MACE-MPA-0 (machine-learned potential) run on tetragonal CaTa2O6 (P4/mmm, #123) finished: C44 = 52.14 GPa, Poisson's ratio from the Hill-averaged bulk and shear moduli = 0.308, longitudinal wave velocity of the polycrystalline aggregate = 6.823 km/s, isotropic aggregate V_S = 3.596 km/s, θ_D from elastic constants = 499.2 K
PET-OMat-S (machine-learned potential) run on Co2Ag2Cu3 (R3m) finished: C44 = 32.92 GPa, Poisson's ratio from the Hill-averaged bulk and shear moduli = 0.355, longitudinal wave velocity of the polycrystalline aggregate = 4.498 km/s, isotropic aggregate V_S = 2.133 km/s, θ_D from elastic constants = 300.9 K
SevenNet-l3i5 (machine-learned potential) run on trigonal Ru2IrO6 (P-3m1, #164) finished: C44 = 104.7 GPa, Poisson's ratio from the Hill-averaged bulk and shear moduli = 0.357, longitudinal wave velocity of the polycrystalline aggregate = 6.431 km/s, isotropic aggregate V_S = 3.034 km/s, θ_D from elastic constants = 477.5 K
DFT-PBEsol run on Ba4SbAsBr2 (I-4m2), on the lattice of Sr4SbAsBr2 finished: C44 = 6.41 GPa, Poisson's ratio from the Hill-averaged bulk and shear moduli = 0.330
DFT-r2SCAN run on Ga3AlSbAs3 (P3m1) finished: C44 = 34.54 GPa, Poisson's ratio from the Hill-averaged bulk and shear moduli = 0.240, empirically estimated Vickers hardness = 6.354 GPa, longitudinal wave velocity of the polycrystalline aggregate = 4.973 km/s, isotropic aggregate V_S = 2.908 km/s, θ_D from elastic constants = 331.4 K
PET-OMat-S (machine-learned potential) run on Sc4Sb2PSe (P4/mmm), on the lattice of Sc4As2PSe finished: C44 = 26.88 GPa, Poisson's ratio from the Hill-averaged bulk and shear moduli = 0.303, longitudinal wave velocity of the polycrystalline aggregate = 5.830 km/s, isotropic aggregate V_S = 3.101 km/s, θ_D from elastic constants = 379.3 K
PET-OMat-S (machine-learned potential) run on tetragonal MgTaCoAu (P4mm, #99) finished: C44 = 54.07 GPa, Poisson's ratio from the Hill-averaged bulk and shear moduli = 0.323, longitudinal wave velocity of the polycrystalline aggregate = 3.337 km/s, isotropic aggregate V_S = 1.706 km/s, θ_D from elastic constants = 223.9 K
PET-MAD-S 1.6 (machine-learned potential) run on hexagonal CaCN2 (P63/mmc, #194) finished: C44 = 13.97 GPa, Poisson's ratio from the Hill-averaged bulk and shear moduli = 0.335
MACE-MPA-0 (machine-learned potential) run on hexagonal Mn5Ni (P63/mmc, #194) finished: C44 = 68.34 GPa, Poisson's ratio from the Hill-averaged bulk and shear moduli = 0.275, longitudinal wave velocity of the polycrystalline aggregate = 5.614 km/s, isotropic aggregate V_S = 3.125 km/s, θ_D from elastic constants = 453.1 K
PET-OMat-S (machine-learned potential) run on tetragonal Cs2VCl5Br (I4mm, #107) finished: C44 = 4.10 GPa, Poisson's ratio from the Hill-averaged bulk and shear moduli = 0.324, longitudinal wave velocity of the polycrystalline aggregate = 2.023 km/s, isotropic aggregate V_S = 1.033 km/s, θ_D from elastic constants = 107.0 K
DFT-PBEsol run on Cr4AgZnO8 (F-43m) finished: C44 = 61.10 GPa, Poisson's ratio from the Hill-averaged bulk and shear moduli = 0.376, longitudinal wave velocity of the polycrystalline aggregate = 6.701 km/s, isotropic aggregate V_S = 2.991 km/s, θ_D from elastic constants = 456.8 K
MACE-MPA-0 (machine-learned potential) run on tetragonal Mo3Cr5 (P4/mmm, #123) finished: C44 = 76.89 GPa, Poisson's ratio from the Hill-averaged bulk and shear moduli = 0.334, longitudinal wave velocity of the polycrystalline aggregate = 7.019 km/s, isotropic aggregate V_S = 3.501 km/s, θ_D from elastic constants = 492.8 K